DFT results

[hybrid DFT (HSE06)] Ga4AlSb5 (I-4m2, No. 119), (100) surface plane, 6.5 Å slab: mean distance to the nearest neighbour = 2.653 Å, distance between the film's outermost nuclei = 4.875 Å, shortest distance between two atoms = 2.640 Å
[DFT (r2SCAN)] Sr2Mg6Zn3 (P-62m, No. 189), (10-10) surface plane, 14.7 Å slab: mean distance to the nearest neighbour = 2.855 Å, distance between the film's outermost nuclei = 12.80 Å, shortest distance between two atoms = 2.646 Å
[hybrid DFT (HSE06)] NaIBr2 (P63/mmc), (11-20) surface, 4.6 Å film: mean distance to the nearest neighbour = 2.753 Å, distance between the film's outermost nuclei = 3.000 Å, shortest distance between two atoms = 2.712 Å
[hybrid DFT (HSE06)] ZnTe (P6422, No. 181), (11-20) surface plane, 11.4 Å slab: mean distance to the nearest neighbour = 2.628 Å, distance between the film's outermost nuclei = 11.27 Å, shortest distance between two atoms = 2.521 Å
[DFT (r2SCAN)] Pb2SSe (I41/amd, No. 141), (110) surface plane, 4.2 Å slab: mean distance to the nearest neighbour = 2.741 Å, distance between the film's outermost nuclei = 2.040 Å, shortest distance between two atoms = 2.710 Å
[r²SCAN+rVV10] SnS (Cmc21, No. 36), free-standing 2D crystal, N = 2 layers: mean distance to the nearest neighbour = 2.588 Å, height between the outermost atoms = 8.679 Å, mean spacing of the layers = 5.730 Å
[DFT (r2SCAN)] Zr2InN (R-3m), (11-20) surface, 9.8 Å film: mean distance to the nearest neighbour = 2.413 Å, distance between the film's outermost nuclei = 8.312 Å, shortest distance between two atoms = 2.108 Å
[DFT (r2SCAN)] CaPdCuGa (R3m, No. 160), (11-20) surface plane, 12.8 Å slab: mean distance to the nearest neighbour = 2.586 Å, distance between the film's outermost nuclei = 10.59 Å, shortest distance between two atoms = 2.461 Å
[DFT (r2SCAN)] Pd4Cu3Ga2 (P-3m1, No. 164), (10-10) surface plane, 7.2 Å slab: mean distance to the nearest neighbour = 2.495 Å, distance between the film's outermost nuclei = 5.852 Å, shortest distance between two atoms = 2.401 Å
[DFT (PBEsol)] Ga3PAs2, thin (010)-oriented layer, approximately 10 Å in thickness, {10-10}-oriented in the parent hexagonal frame, antimony in place of the outermost arsenic: mean distance to the nearest neighbour = 2.415 Å, height between the outermost atoms = 9.010 Å, distance from a replaced site to the nearest atom of the rest of the film = 2.542 Å
[DFT (r2SCAN)] MAX-phase Ti2GaC, (10-10) surface plane, 5.3 Å slab: mean distance to the nearest neighbour = 2.218 Å, distance between the film's outermost nuclei = 5.316 Å, shortest distance between two atoms = 2.028 Å
[DFT (r2SCAN)] WCo2Al (P4/mmm, No. 123), (110) surface plane, 5.7 Å slab: mean distance to the nearest neighbour = 2.456 Å, distance between the film's outermost nuclei = 4.204 Å, shortest distance between two atoms = 2.402 Å
[DFT (PBEsol)] Cs2LiFeCl6, (110) film, about 14 Å thick, with F for the outermost Cl: mean distance to the nearest neighbour = 2.490 Å, height between the outermost atoms = 12.88 Å, distance from a replaced site to the nearest atom of the rest of the film = 1.839 Å
[DFT (r2SCAN)] MgLaPd2 (R-3m), (11-20) surface, 9.0 Å film: mean distance to the nearest neighbour = 2.757 Å, distance between the film's outermost nuclei = 6.893 Å, shortest distance between two atoms = 2.633 Å
[DFT (r2SCAN)] Ti2V2Ir (I4/mmm), (110) surface, 4.3 Å film: mean distance to the nearest neighbour = 2.409 Å, distance between the film's outermost nuclei = 2.326 Å, shortest distance between two atoms = 2.194 Å
[DFT (PBEsol)] La3FeC3 (Cmcm, No. 63), (110) surface plane, 13.4 Å slab: mean distance to the nearest neighbour = 2.074 Å, distance between the film's outermost nuclei = 11.77 Å, shortest distance between two atoms = 1.701 Å
[DFT (r2SCAN)] V3B3C (Cmcm, No. 63), (001) surface plane, 7.4 Å slab: mean distance to the nearest neighbour = 1.896 Å, distance between the film's outermost nuclei = 5.992 Å, shortest distance between two atoms = 1.687 Å
[DFT (r2SCAN)] In2Al2NP3 (P3m1, No. 156), (11-20) surface plane, 9.6 Å slab: mean distance to the nearest neighbour = 2.264 Å, distance between the film's outermost nuclei = 8.760 Å, shortest distance between two atoms = 2.054 Å
[r²SCAN+D3(BJ)] VPt4S3Se7 (Cm, No. 8), free-standing 2D crystal, 1-layer: mean distance to the nearest neighbour = 2.432 Å, height between the outermost atoms = 3.278 Å, lattice constant a = 3.597 Å, lattice constant b = 30.64 Å
[DFT (PBEsol)] MgCd4O5 (I-4, No. 82), (100) surface plane, 7.8 Å slab: mean distance to the nearest neighbour = 2.030 Å, distance between the film's outermost nuclei = 6.904 Å, shortest distance between two atoms = 1.930 Å
[DFT (r2SCAN)] Y5RhAu4 (P4/mmm, No. 123), (110) surface plane, 9.9 Å slab: mean distance to the nearest neighbour = 2.923 Å, distance between the film's outermost nuclei = 7.790 Å, shortest distance between two atoms = 2.729 Å
[DFT (PBEsol)] MnRhAs (P63mc, No. 186), (11-20) surface plane, 4.0 Å slab: mean distance to the nearest neighbour = 2.473 Å, distance between the film's outermost nuclei = 2.594 Å, shortest distance between two atoms = 2.438 Å
[DFT (r2SCAN)] WAs (I41md, No. 109), (110) surface plane, 5.9 Å slab: mean distance to the nearest neighbour = 2.521 Å, distance between the film's outermost nuclei = 4.901 Å, shortest distance between two atoms = 2.442 Å
[DFT (r2SCAN)] Li2SiO3 (Cmc21, No. 36), (110) surface plane, 9.3 Å slab: mean distance to the nearest neighbour = 1.695 Å, distance between the film's outermost nuclei = 9.254 Å, shortest distance between two atoms = 1.566 Å